We ran PBEsol on NaLi$_{5}$ZnGa$_{2}$ (space group No. 8) and found that its E$_{form}$ is -0.12 eV/atom.

When Y$_{3}$BiO$_{4}$SeS (space group No. 38) is calculated with MACE-MPA-0 (machine-learned potential), the E$_{form}$ is -2.62 eV/atom.

When an isolated sheet of MoReS$_{4}$ (space group No. 8) (1 layer) is calculated with PET-MAD-S 1.6 (machine-learned potential) (remark: doubtful: it includes the strain energy of another functional's geometry), the E$_{form}$ is -0.68 eV/atom.

We ran PET-MAD-S 1.6 (machine-learned potential) on an isolated sheet of ordered ZrTe$_{0.5}$Se$_{1.5}$ and found that its E$_{form}$ is -1.43 eV/atom.

When In$_{2}$CS (space group No. 156) is calculated with MACE-MPA-0 (machine-learned potential), the E$_{form}$ is 0.29 eV/atom.

When ordered TiS$_{1.5}$Te$_{0.5}$ (space group No. 156) is calculated with rev-vdW-DF2 (remark: doubtful: it includes the strain energy of another functional's geometry), the E$_{form}$ is -1.14 eV/atom.

When MoSeTe (space group No. 11) is calculated with PET-MAD-S 1.6 (machine-learned potential) (remark: doubtful: it includes the strain energy of another functional's geometry), the E$_{form}$ is -0.50 eV/atom.

We ran PBEsol on CsMgBr3 (space group R-3m) and found that its E$_{form}$ is -1.80 eV/atom.

We ran PET-OMAD-S (machine-learned potential) on an isolated sheet of ordered HfS$_{0.5}$SeTe$_{0.5}$ (space group No. 6) (1 layer) (remark: doubtful: it includes the strain energy of another functional's geometry) and found that its E$_{form}$ is -1.25 eV/atom.

We ran PBEsol on LiOsO$_{3}$ (space group No. 167) and found that its E$_{form}$ is -1.41 eV/atom.

We ran PET-MAD-S 1.6 (machine-learned potential) on MoP (space group No. 194) and found that its E$_{form}$ is -0.69 eV/atom.

We ran LDA on VSnS$_{4}$ (space group No. 10) (remark: doubtful: it includes the strain energy of another functional's geometry) and found that its E$_{form}$ is -0.67 eV/atom.

We ran PET-MAD-S 1.6+D3(BJ) (machine-learned potential) on an isolated sheet of InS (space group No. 160) (1 layer) and found that its E$_{form}$ is -0.70 eV/atom.

We ran PBE on HfZr$_{2}$CN$_{2}$ (space group No. 107) and found that its E$_{form}$ is -1.52 eV/atom.

When a 2D form of ZrTiAs2Br2 (space group P2/m) (1-layer) is calculated with PET-OMAD-S (machine-learned potential) (remark: doubtful: it includes the strain energy of another functional's geometry), the E$_{form}$ is -0.83 eV/atom.

We ran LDA on WMoVS$_{6}$ (space group No. 8) (remark: doubtful: it includes the strain energy of another functional's geometry) and found that its E$_{form}$ is -1.06 eV/atom.

We ran PET-OMat-S (machine-learned potential) on Ag$_{6}$LiInS$_{4}$ (space group No. 23) (remark: doubtful: it relaxed to a cell whose proportions differ from the given one's by over 8%) and found that its E$_{form}$ is -0.26 eV/atom.

When ZrWN$_{2}$ (space group No. 187) is calculated with PBEsol (remark: doubtful: it includes the strain energy of another functional's geometry), the E$_{form}$ is -0.92 eV/atom.

We ran PET-OMat-S (machine-learned potential) on TiPdSi$_{2}$ (space group No. 11) and found that its E$_{form}$ is -0.49 eV/atom.

We ran PBEsol on MgCdSn2O6 (space group R3) and found that its E$_{form}$ is -1.86 eV/atom.

We ran vdW-DF-C09 on Al$_{2}$BN$_{3}$ (space group No. 38) (remark: doubtful: it includes the strain energy of another functional's geometry) and found that its E$_{form}$ is -1.22 eV/atom.

When TiSiO$_{4}$ (space group No. 216) is calculated with r2SCAN, the E$_{form}$ is -3.09 eV/atom.

When InGaAlAs$_{3}$ (space group No. 156) is calculated with PBE, the E$_{form}$ is -0.33 eV/atom.

We ran PBEsol+D3(BJ) on Cd4TeSe2S (space group P-42m) and found that its E$_{form}$ is -0.45 eV/atom.